## CH$_{2}$C(CH)CH$_{2}$ surface species on a NiAl(100) slab with aluminum termination
rev-vdW-DF2 results
minimum adsorbate–surface C–Al distance: 2.04 Å
C–H bond length in the adsorbate: 1.10 Å
longest intra-adsorbate C-C bond length: 1.49 Å

## HCOOH* → CHOH* + O* step on an Ru(10$\bar{1}$5) slab with 2.4 Me-amd per nm² already adsorbed, 1.69 nm² cell, Me-amd: N,N'-dimethylacetamidinate
optB88-vdW//rev-vdW-DF2 results
remark: the same calculation in rev-vdW-DF2 missed its lab check on clean surfaces' barriers; any barrier to entering the layer is left out
transition-state energy referenced to the vapour-phase reactant: -0.17 eV

## gas-phase abstraction reaction of O atoms with In(CH$_{3}$)$_{3}$ to give In(CH$_{2}$)(CH$_{3}$)$_{2}$ and OH
ωB97M-V//ωB97X-D3(BJ) results
remark: this method missed its lab check on activation energies; the saddle lies below the separated products
H(TS) − H(separated reactants) at 298 K on the triplet (S = 1) surface: -50.4 kJ mol⁻¹

## amorphous GaZnO_x (Ga/Zn = 1/5), Ga atom (bonded to 4 O; 2.72 Å from the defect) at an O vacancy (charge +2; the missing O was bonded to 1 Ga and 2 Zn; nearest metals Zn at 2.2 Å, Zn at 2.3 Å, Ga at 2.7 Å, Ga at 3.1 Å and Zn at 3.3 Å)
LAK on r2SCAN geometries results
remark: such values missed their lab check; a learned potential made the glass; includes a lasting rearrangement of the glass
NQCC C_Q for Ga-71: 17.9 MHz

## reaction AlH(CH$_{3}$)Cl* → AlHCl* + CH$_{3}$* on Al/Cu-terminated θ-CuAl$_{2}$(101)
optB88-vdW//rev-vdW-DF2 results
remark: this method puts whole depositions too far uphill
ΔE$_{r}$ (each adsorbed species calculated separately): 0.19 eV

## 4H-carborundum, P–Mg complex ($\mathrm{P_{Si}}$–$\mathrm{Mg_{Si}}$), minimum-energy configuration at every charge state
HSE06 results
remark: not checked against measurements
algebraically smallest eigenvalue of P$_{ij}$, the elastic dipole tensor, in the 0 charge state (positive if the crystal expands): 3.0 eV
P$_{2}$ (q = 0), elastic dipole tensor eigenvalue with P$_{1}$ ≤ P$_{2}$ ≤ P$_{3}$ (positive for expansion): 6.8 eV
maximum eigenvalue of the elastic dipole tensor P$_{ij}$ for q = 0 (positive = expansive): 10.8 eV

## Ga$_{2}$O$_{3}$ (amorphous), Ga atom (bonded to 5 O at 1.83 to 2.01 Å), no defects, quench #5
HSE06 on r2SCAN geometries results
remark: such values missed their lab check; a learned potential made the glass
NQCC C_Q for Ga-71: -9.1 MHz

## clean, distorted cubic TaN(100) surface, Cl atom (bonded to Mo) of intact adsorbed MoCl5, adsorbed at an areal density of 0.65/nm²
PBEsol ΔSCF on r2SCAN+rVV10 geometries results
remark: its lab check passed, but had no case like this; the thin slab distorts; the surface is metastable, as it has a lower form; may be in another magnetic state; the slab is probably too thin, so it may be 0.4 eV off
binding energy of the Cl 2p3/2 photoemission line (zero at the Fermi level, calibrated using one measured line): 197.49 eV

## As dangling bond on an As–As pair whose other back-bonds go to two Ga, near the Al$_{2}$O$_{3}$/As-terminated GaAs(001) interface, 1.6 Å into the GaAs from interface 2, the lower As-terminated (001) face of GaAs against Al2O3, total charge 0, reaction: As-H → H in one of that atom's back bonds
r2SCAN + harmonic transition-state theory results
remark: one path at one site in one model; the bonds that change differ from those named; only H's modes are counted; no tunnelling; not checked against measurements
reverse H/D kinetic isotope effect at 125 °C: 2.3
reverse H/D kinetic isotope effect at 400 °C: 1.8

## cubic gallium monophosphide, As atom occupying a Ga lattice site, charge +2, atom: As with 4 P at 2.35 Å, part of the defect
r2SCAN ΔSCF results
remark: such values missed their lab check; metastable, as the same atoms form a lower defect; one k-point can split like atoms by about 0.3 eV
initial-state contribution to the As 3d core-level shift relative to substitutional As on the Ga site in charge state 0: 2.13 eV

## HfSSe (Se/Hf/S, bottom to top) atop monolayer HfSe$_{2}$, AbC AcB stacking, stacking sequence read from the bottom up, capital letters denote anions, lattice-matched by strain
rev-vdW-DF2 with spin-orbit coupling results
remark: not checked against measurements; rough, as the gap is nearly or fully closed
energy of the valence band top at the Gamma point measured from the vacuum level above: -5.294 eV
share of the VBM partial charge density in layer 1 from the bottom: 99 %
share of the VBM partial charge density in layer 2 from the bottom: 1 %
conduction band minimum at M relative to the top vacuum level: -5.161 eV
layer-projected weight of the conduction band minimum (CBM) on layer 1 from the bottom: 1 %
layer-projected weight of the conduction band minimum (CBM) on layer 2 from the bottom: 99 %

## cubic diamond (carbon), Be-vacancy complex ($\mathrm{Vac_{C}}$–$\mathrm{Be_{C}}$), charge -1, spin 1/2, about Cs symmetry, nucleus: C with 4 C at 1.53 to 1.54 Å, 2.43 Å from the atom with the most spin, mean of 2 alike
PBEsol on HSE06 geometries results
¹³C Fermi contact term a: 22.7 MHz
dipolar ¹³C hyperfine coupling constant T (A∥ = a$_{iso}$ + 2T): 3.80 MHz
net spin within the atom's Voronoi cell: 0.029 electrons

## OH-terminated α-cristobalite SiO$_{2}$(101) with 4.9 single Si-OH groups per nm², loss peak (mostly the O-H stretch of weakly hydrogen-bonded OH bonded to Si; the higher in wavenumber of 2 such) in the infrared difference spectrum (after less before, reacting groups only, field normal to the surface, 20 cm-1 line width) of the step O-H* + RuCp2 → O-Ru(C5H5)* + CpH, computational cell 1.6 nm² in area
r2SCAN+rVV10 results
remark: such values missed their lab check in r2SCAN+rVV10; the product may have lower forms
harmonic vibrational wavenumber ν̃: 3771 cm-1

## fluorinated bixbyite Y2O3(111), with 3.1 F per nm², reaction YH* + F* + SiH4(g) → YH2* + SiH3F(g) at a top Y atom (originally bonded to 3 O and 3 F), 1.94 nm² cell
rev-vdW-DF2//r2SCAN+rVV10 results
remark: not checked against measurements
ΔE of ligand uptake: 1.27 eV

## Cu (Fm-3m), cleavage through a sheet of Ru on Cu sites in the (111) plane, 6.03 Ru per nm² or 1 per 3 primitive cells of the plane, neutral cell, cut between atomic planes 2.06 Å apart
PBEsol on rescaled r2SCAN geometries results
remark: not checked against measurements; may be of another magnetic state
W$_{sep}$(with Ru) − W$_{sep}$(pure) per Ru atom for rigid cleavage: 0.26 eV
maximum traction under rigid separation (estimated at the r2SCAN peak-traction opening): 26.5 GPa
relative change in peak traction compared with the pure crystal, estimated at the r2SCAN peak opening: 11.9 %

## N-on-O substitution near the SiO$_{2}$/polar GaN interfaces, 0.7 Å into amorphous SiO$_{2}$ from interface 1 (Ga face, (0001), of GaN), site bonded to 2 Ga + 1 Si
HSE06 results
remark: one site in one model
integrated spin density in charge state 0: 1 Bohr magnetons
minimum bond length at the N atom (N–Si bond), charge state 0: 1.770 Å
intrinsic atomic orbital (IAO) partial charge of N in charge state 0: -0.66 e
highest Hirshfeld atomic spin density, on N, q = 0: 0.72 Bohr magnetons

## dissociation of adsorbed Si$_{3}$H$_{8}$ into adsorbed SiH$_{3}$SiH$_{2}$SiH$_{2}$ and H on CH$_{2}$CHCH$_{2}$-precovered Ni/Si-terminated NiSi(111) (1.7 CH$_{2}$CHCH$_{2}$/nm²), slab area 1.16 × 10⁻¹⁴ cm² per cell
r2SCAN+rVV10//rev-vdW-DF2 results
remark: not checked against measurements
ΔE$_{r}$ (each adsorbed species calculated separately): -1.43 eV

## the gas-phase ion-pair formation e⁻ + TaCl2Br3 → TaClBr3⁺ + Cl⁻ + e⁻
CCSD(T)//ωB97X-D3(BJ) results
remark: not checked against measurements
E$_{th}$ (thermochemical, 0 K): 6.92 eV

## TaC (Fm-3m), V on Ta's site, rich limits set by the pure elements or spontaneous vacancies, ignoring other compounds
RPBE on r2SCAN geometries results
remark: not checked against measurements
V impurity formation energy in the Ta-rich limit, referenced to bulk V: -0.41 eV
V impurity formation energy in the C-rich limit, referenced to bulk V: -0.82 eV

## hydroxylated ($\bar{1}$11) surface of monoclinic ZrO$_{2}$ with 4.5 bridging OH groups per nm², C atom (bonded to H and 2 C; one of 5 alike) of intact adsorbed benzaldehyde, adsorbed at an areal density of 0.75/nm²
HSE06 ΔSCF on r2SCAN+rVV10 geometries results
remark: its lab check passed, but had no case like this; a bond of the surface opens
binding energy E$_{b}$ of the carbon 1s level with respect to the vacuum level of the surface without adsorbates (calibrated to one measured line): 289.58 eV

## 2H-aluminium nitride, Cl interstitial
HSE06 results
remark: this charge state isn't settled
shortest Cl–N bond length, q = +2: 1.62 Å

## amorphous GaZnO_x (Ga/Zn = 2/1), Ga atom (bonded to 4 O; 3.70 Å from the defect) at interstitial H (charge -1; as H on metal; nearest metals Zn at 1.6 Å, Ga at 1.9 Å, Ga at 2.9 Å, Ga at 2.9 Å and Ga at 3.0 Å)
r²SCAN results
remark: such values missed their lab check; a learned potential made the glass; usually not the lowest form at this charge
NQCC C_Q for Ga-71: 13.9 MHz
quadrupolar asymmetry: 0.84

## product complex for the gas-phase ligand-exchange reaction In(CH$_{3}$)$_{3}$ + BBr$_{3}$ → In(CH$_{3}$)$_{2}$Br + BBr$_{2}$CH$_{3}$, calculated as a singlet
ωB97M-V//ωB97X-D3(BJ) results
remark: not checked against measurements
enthalpy relative to the separated reactants at 298 K: -177.2 kJ mol⁻¹

## ruthenium monosilicide (RuSi) (Pm$\bar{3}$m, no. 221), Sb diffusing interstitially
optB86b-vdW on r2SCAN geometries results
remark: not checked against measurements
migration barrier in all three dimensions: 2.31 eV
dissolution energy of Sb at the rate-limiting saddle point (reference: bulk antimony): 10.80 eV

## amorphous HfO$_{2}$ with a surface OH density of 6.7 nm⁻², reaction O-AlMeCl* + H2O → O-AlCl(OH)* + CH4 (co-reactant's ligand exchange; following O-H* + AlMe2Cl → O-AlMeCl* + CH4; the grafted Al is bonded to one O and one OH of the surface), simulation box cross-sectional area: 1.19 nm2
transition-state theory on rev-vdW-DF2//r2SCAN+rVV10 results
remark: r2SCAN+rVV10 missed its lab check on barriers; one patch of a glass that a learned potential made; the barrier may be largely the molecule's release from another site
log10 of the reaction rate per free site (s⁻¹) from the gas phase at 1 Torr and 100 °C: -1.6
log10 of the reaction rate per free site (s⁻¹) from the gas phase at 1 Torr and 200 °C: -1.0
log10 of the reaction rate per free site (s⁻¹) from the gas phase at 1 Torr and 300 °C: -0.6
log10 of the reaction rate per free site (s⁻¹) from the gas phase at 1 Torr and 400 °C: -0.3
base-10 logarithm of the forward reaction rate constant (s⁻¹) from the adsorbed complex at 100 °C: 0.4
base-10 logarithm of the forward reaction rate constant (s⁻¹) from the adsorbed complex at 200 °C: 2.8

## Aurivillius-phase strontium bismuth tantalum oxide (Cmc2$_{1}$, no. 36), Mn interstitial, atoms exchanged with reservoirs of the pure elements
HSE06 results
remark: a lower state may be missing; an unsure finite-size correction; a hybrid suits this metal reservoir poorly; not checked against measurements
defect formation energy at the valence band maximum (q = +7): -10.67 eV

## Si-Si bond oxidation of Si(OH)$_{3}$-Si(GeH$_{3}$)$_{3}$ (SiGe cluster model) by HO$_{2}$⁻ in aqueous solution, 3 extra explicit H2O, [etchant] = 1 M, multistep oxidation pathway
ωB97M-V/SMD//B3LYP-D4 results
remark: this method missed its lab check
Gibbs energy of activation at 25 °C taken as the largest increase from the reactants or any preceding minimum: 41.8 kJ mol⁻¹
log10 of the reaction rate per bond in 1/s from the Eyring equation at 25 °C with 1 M etchant: 5.5
log_10 of the per-bond second-order Eyring rate constant (M⁻¹ s⁻¹) at 25 °C in the dilute limit: 8.7

## transition state of the gas-phase ligand exchange Sc(N(CH3)2)3 + Si2H6 → ScH(N(CH3)2)2 + CH3N(CH3)SiH2SiH3, singlet-state reaction
ωB97X-D3(BJ) results
r_Si–N (forming bond): 2.30 Å
Mayer bond index for the forming Si-N bond: 0.35

## MgO (Fm-3m), Ga on Mg's site next to a vacancy of O, charge 0, spin 1/2, about C4v symmetry, nucleus: O with 5 Mg at 2.09 to 2.10 Å and 1 Ga at 2.34 Å, 2.34 Å from the atom with the most spin
HSE06 results
oxygen-17 hyperfine interaction tensor eigenvalue closest to zero: -56.2 MHz
intermediate-magnitude principal value of the ¹⁷O hyperfine tensor: -56.2 MHz
oxygen-17 hyperfine interaction tensor eigenvalue farthest from zero: -75.6 MHz
core-polarisation term of the isotropic ¹⁷O HFCC: 4.25 MHz

## nitrogen interstitial at the coincident-site interface joining RuAl(110) to the O-terminated α-quartz-type SiO$_{2}$(0001) face, one solute per 1.26 nm² of interface, lattice-matched at 10:6 surface cells with a 0° twist, mismatch strain of 1.1% and -1% taken up by SiO$_{2}$
r²SCAN results
remark: this method missed its lab check; an idealized interface, with no sites tried inside the SiO2; the partner has distorted; may not be fully relaxed; the host has moments that may be an artifact; the interface was relaxed in a higher electronic state; the conductor would break within itself first; the fracture surfaces are metastable; the bare oxygen-rich face may have a lower form
free-surface minus interface segregation energy per solute atom (Rice-Wang, negative = embrittling), with the solute on the RuAl fracture surface: 0.03 eV
change in work of separation per unit area, solute on the RuAl fracture surface: 0.00 J/m²

## gaseous GaH(NMe2), name: (dimethylamido)hydridogallium
binary-encounter-Bethe (BEB) theory on G0W0 levels//ωB97X-D3(BJ) results
remark: not checked against measurements
total electron impact ionisation cross-section at 8 eV: 0.0191 Å²
total electron impact ionisation cross-section at 10 eV: 0.541 Å²
total electron impact ionisation cross-section at 12 eV: 1.18 Å²
total electron impact ionisation cross-section at 15 eV: 2.45 Å²
total electron impact ionisation cross-section at 20 eV: 5.15 Å²
total electron impact ionisation cross-section at 30 eV: 8.89 Å²

## gas-phase protolysis Co(acac)2 + (CH3)3CNH2 → Co((CH3)3CNH)(acac) + Hacac, Hacac: acetylacetone (enol), acac: acetylacetonate
PBE0-D3(BJ)//ωB97X-D3(BJ) results
remark: the same calculation in ωB97M-V missed its lab check on transition metals' reaction enthalpies
molar reaction enthalpy Δ$_{r}$H at T = 298 K: 141.6 kJ mol⁻¹